Computed values

formula, symmetry, system, functional, remark, result
ruthenium tetroxide (RuO4), C2/c, -, DFT (LDA), doubtful, hole effective mass (harmonic mean over directions) 1.857 mₑ
KCO2H, Cmcm, ε_biax = +1% in the (100) plane, optPBE-vdW, -, hole effective mass (harmonic mean over directions) 2.839 mₑ; E(ε) − E(0) 0.078 meV atom⁻¹; mean in-plane stress σ∥ (positive = tensile) 0.329 GPa
ZnLi2SiTe4, I-42m, -, DFT-HSE06, doubtful, hole effective mass (harmonic mean over directions) 0.795 mₑ
monoclinic benzene (C6H6), P21/c, -3% biaxial strain in the (001) plane, PBEsol+D3(BJ), doubtful, hole effective mass (harmonic mean over directions) 2.380 mₑ